Calculations on a kink in the step along [011] on the (100) surface of Cu (Fm-3m) (unreconstructed, from the vicinal (29 -5 3) surface with kinks 10.1 Å apart and terraces 9.1 Å wide, mean over the Cu atoms with 10 neighbours within 3.03 Å) with DFT-PBEsol yield a displacement Δz from the ideal bulk site along the outward normal of the vicinal surface of 0.05 Å, a mean signed deviation of bond lengths from their bulk values of -0.2 % and a centre of gravity of the occupied d states referenced to the Fermi energy of -2.67 eV. With a mean-field microkinetic model on RPBE//rev-vdW-DF2 (worse than guessing on published processes), we obtain for thermal ALD of WSi2 on Si-terminated tetragonal WSi2(112) using WOCl4 and then Si2H6 (doses: 10 Pa for 2 s then 100 Pa for 10 s, with 5 s purges) (remark: this model missed its lab check; some by-products' volatility is assumed; saturation is unsure, as dense layers rebuild the surface; no growth of WSi2, with solid SiO2 favoured; that may be false, as this functional puts deposition too far uphill; not yet steady) a net growth per cycle (GPC) of Si at 300 °C of 0.030 atoms/nm² and a net growth per cycle (GPC) of W at 300 °C of 0.024 atoms/nm². Calculations on a P-for-O substitution (PO) in ZnO (direction-averaged, defect charge -1, carrier-phonon scattering not included) with PBEsol (partly with r²SCAN force constants) + T-matrix and Boltzmann transport (remark: the same calculation in r2SCAN missed its lab check on dopants that give free carriers; the defect's scattering is probably a little low; the change in the bonds probably reaches beyond the atoms calculated) yield a critical defect concentration for a 10% drop in κL at 300 K of 1.8e+19 cm^-3 and a critical defect concentration for a 50% drop in κL at 300 K of 3.1e+20 cm^-3. With transition-state theory on rev-vdW-DF2//r²SCAN+rVV10, we obtain for the reaction RuCpEt(CO)2 → Ru(C5H5)Et(CO)* + CO (RuCpEt(CO)2 = dicarbonyl(cyclopentadienyl)(ethyl)ruthenium) at a full inhibitor layer of (dimethylamino)trimethylsilane (bound by SiMe3(NMe2) + H* → SiC3H9* + C2H7N; 2.8 per nm²) on amorphous SiO2 with 4.1 OH/nm² (10 Pa gas pressure, 1.45 nm² cell) (remark: not checked against measurements; from a constrained structure, not a true saddle; one patch of a glass that a learned potential made; the slab has a lower form; with estimated vibrations) a log k (base 10, k in s⁻¹) for the surface reaction from the adsorbed state at 250 °C of -33.0. With scalar-relativistic CCSD(T), we obtain for an isolated B⁰–Hg⁰ atom pair (state: lowest found, energy reference: free atoms) (remark: not checked against measurements) an energy relative to the separated atoms at R = 0.2 Å of 6350.2 eV, an energy relative to the separated atoms at R = 0.25 Å of 3927.7 eV, an energy relative to the separated atoms at R = 0.3 Å of 2589.2 eV, an energy relative to the separated atoms at R = 0.35 Å of 1761.3 eV, an energy relative to the separated atoms at R = 0.4 Å of 1232.2 eV and an energy relative to the separated atoms at R = 0.45 Å of 888.2 eV. Calculations on the aqueous equilibrium C6H6O7²⁻ ⇌ C6H5O7³⁻ + H⁺ (ligand, in any protonation state: citrate) with PBE0-D3(BJ)/SMD//B3LYP-D4 with no outer waters and a literature proton hydration energy (remark: the same calculation in ωB97M-V/SMD missed its lab check; the method's mean absolute error on like measurements is 3.8 log units) yield an acid dissociation constant (pKa) at 25 °C of 15.2. Calculations on wurtzite AlN containing 8.33 at.% lanthanum relative to total cations ((0001) film, +3% epitaxial strain, one Al44La4N48 SQS supercell) with DFT-PBEsol (remark: not checked against measurements) yield a basal-plane static dielectric constant at fixed strain of 10.67 and a c-axis static dielectric constant, strain-clamped of 13.09. With r²SCAN + Landauer transport, we obtain for the bcc W(110) / 3.5 O atoms per nm² / bcc W(110) junction (listed from the bottom up, close-packed rows parallel) (remark: this method missed its lab check on sharp joins of pure metals; an idealized interface) a specific resistance of 0.577 fΩ m², a mean electron reflectivity of 31.6 % and a G/A (Landauer) of 0.5476 ×10¹⁵ S/m². With HSE06 + Boltzmann transport with a constant relaxation time, we obtain for ScCd3 (P6_3/mmc) (r²SCAN geometry) (remark: the same calculation in r2SCAN missed its lab check on Hall coefficients for a constant mean free path; the mean Hall coefficient's sign depends on the scattering that is assumed) an ordinary Hall effect (OHE) coefficient in a weak a-axis magnetic field at 295 K (negative for electrons) of -1.04 ×10⁻¹⁰ m³/C, a weak-field ordinary Hall constant at 295 K for a c-axis field (positive if hole-like) of 0.469 ×10⁻¹⁰ m³/C and a 295 K ordinary Hall coeff. (low field, avg. over directions, − for electrons, + for holes) of -0.538 ×10⁻¹⁰ m³/C. Calculations on the W-F pair (WHf–FO) in HfZrO4 (Pc) (ordered phase of the alloy, minimum-energy defect configuration at each q) with DFT-r2SCAN (remark: not checked against measurements) yield a (0/+) donor level above the valence band of 3.70 eV, a pressure dependence of the (+1/0) level above EV, d(ET − EV)/dP of 32 meV/GPa and a ∂(E_CBM − ε(+1/0))/∂P of -19 meV/GPa. With ωB97M-V/SMD//B3LYP-D4, we obtain for TS1 for Si–N bond cleavage in Si(NH2)2F–NH2 (silicon nitride cluster model) by OH⁻ in water (3 further explicit waters, etchant at 1 mol/L, associative path; at this point: Si-O forms and H transfer) a Wiberg bond index (WBI) for the Si-N bond to the departing group of 0.81, an IAO-derived charge of the silicon center of 1.84 e, a q_IAO(leaving N) of -1.06 e and a Wiberg bond order of the Si–O bond being formed of 0.11. With RPBE ΔSCF on r²SCAN+rVV10 geometries, we obtain for an Al atom (bonded to 3 C, and to 2 Ni and Al of the surface) of intact adsorbed AlMe3 on clean (110) surface of NiAl (at a coverage of 1.08/nm²) (remark: its lab check passed, but had no case like this) a binding energy offset of the aluminum 2p3/2 photoemission peak from the substrate's own peak of -0.06 eV.